formula  symmetry  functional  ΔEf [eV/atom]  lab value
Sc5Pd2H6  No. 139  r²SCAN  -0.79  -
SiP2N4S  P-1  r²SCAN  -0.60  -
VMn3Al2C2  No. 194  GGA-PBEsol  -0.27  -
BiTa2S7  I4/mcm  r²SCAN+rVV10  -0.52  -
ordered LaMn2Ge0.5Si0.5C  No. 38  r²SCAN  -0.39  -
Zn2BeSe3  No. 9  r²SCAN+rVV10  -0.85  -
Ni2Al3  No. 139  r²SCAN  -0.53  Ni2Al3 (δ, P-3m1): formation enthalpy -0.5858 eV/atom
CaY2Te4  No. 12  r²SCAN+rVV10  -1.75  -